First-principles data

orthorhombic ScAu2Si [No. 63], (001) surface plane, 10.4-Å-thick slab by DFT-HSE06 => density of states within about 0.2 eV of the Fermi level 0.405 states/eV per atom
MnPdP [P4/nmm] by DFT-PBEsol => density of states within about 0.2 eV of the Fermi level 0.433 states/eV per atom, spin polarisation near the Fermi level -42.98 %, largest spin moment on one atom 1.766 μB
trigonal AgCu2 [No. 151], (0001) surface plane, 13.0-Å-thick slab by r2SCAN+SOC => density of states within about 0.2 eV of the Fermi level 0.312 states/eV per atom
tetragonal Ta3Mo5 [No. 107], (100) surface plane, 9.0-Å-thick slab by DFT-r2SCAN => density of states within about 0.2 eV of the Fermi level 0.722 states/eV per atom
Ag2Al [C2/m], (100) surface, 19.8 Å film by r2SCAN+rVV10 => density of states within about 0.2 eV of the Fermi level 0.266 states/eV per atom
tetragonal TaWAu [No. 129], (100) surface plane, 4.9-Å-thick slab by DFT-HSE06 => density of states within about 0.2 eV of the Fermi level 0.299 states/eV per atom
hexagonal Sc6RuP2 [No. 189], (10-10) surface plane, 18.5-Å-thick slab by DFT-PBEsol => density of states within about 0.2 eV of the Fermi level 1.052 states/eV per atom
tetragonal Pd2In3 [No. 127], (100) surface plane, 7.3-Å-thick slab by DFT-r2SCAN => density of states within about 0.2 eV of the Fermi level 0.484 states/eV per atom
rhombohedral Sc3Rh4Cu [No. 166], (10-10) surface plane, 3.8-Å-thick slab by DFT-HSE06 => density of states within about 0.2 eV of the Fermi level 0.359 states/eV per atom
orthorhombic Au6CuAl2 [No. 69], (010) surface plane, 11.2-Å-thick slab by WC => density of states within about 0.2 eV of the Fermi level 0.297 states/eV per atom
monoclinic Pd3Cu7 [No. 12] by DFT-PBEsol => density of states within about 0.2 eV of the Fermi level 0.334 states/eV per atom, shear modulus (Hill average) 57.98 GPa, Young's modulus (Hill average) 157.0 GPa, Poisson's ratio (Hill average) 0.354, longitudinal speed of sound in a polycrystal 5.002 km/s, transverse speed of sound in a polycrystal 2.378 km/s
monoclinic Ta2Pt4Ni3 [No. 12], (001) surface plane, 15.1-Å-thick slab by HISS => density of states within about 0.2 eV of the Fermi level 0.427 states/eV per atom
tetragonal Co2ZnAl3 [No. 123], (101) surface plane, 10.9-Å-thick slab by DFT-r2SCAN => density of states within about 0.2 eV of the Fermi level 0.301 states/eV per atom, spin polarisation near the Fermi level 27.04 %, largest spin moment on one atom 1.510 μB
rhombohedral Nb2CSb [No. 166], (11-20) surface plane, 11.4-Å-thick slab by r2SCAN+SOC => density of states within about 0.2 eV of the Fermi level 0.639 states/eV per atom
tetragonal BaMgAu [No. 129] by WC => density of states within about 0.2 eV of the Fermi level 0.713 states/eV per atom
tantalum diarsenide, film with its surfaces parallel to the (101) planes, thickness ~10 Å, Ge replacing the outermost As atoms by N12 => density of states within about 0.2 eV of the Fermi level 0.411 states/eV per atom
MoPt3Ni3 [P63/m], (0001) surface, 4.3 Å film by DFT-PBEsol => density of states within about 0.2 eV of the Fermi level 1.250 states/eV per atom
tetragonal PdZrSb2 [No. 129], (100) surface plane, 4.2-Å-thick slab by DFT-PBEsol => density of states within about 0.2 eV of the Fermi level 0.325 states/eV per atom
TaSe2 [P-6m2], sheet, 1 layer by HSE06+D3(BJ) => density of states within about 0.2 eV of the Fermi level 0.661 states/eV per atom
PdNb2S2Se4 [C2/m], sheet, 1 layer by r2SCAN+rVV10 => density of states within about 0.2 eV of the Fermi level 0.159 states/eV per atom
SrCa5Zn6 [Cmmm], (100) surface, 7.8 Å film by HSE12 => density of states within about 0.2 eV of the Fermi level 0.601 states/eV per atom
tetragonal ZrAg2In [No. 99] by r2SCAN+D3(BJ)-ATM => density of states within about 0.2 eV of the Fermi level 0.549 states/eV per atom, mean Fermi velocity 5.199 10⁵ m/s
V2CAs2 [R-3m], sheet, 1 layer by HSE12s => density of states within about 0.2 eV of the Fermi level 0.349 states/eV per atom
tetragonal Nb2Mo3 [No. 123] by MS1 => density of states within about 0.2 eV of the Fermi level 0.592 states/eV per atom